{"formula": "Mg2 Pb1 Pd9", "sg": "I4mm, tetragonal", "xc": "r2SCAN meta-GGA", "energy of formation [eV per atom]": -0.41}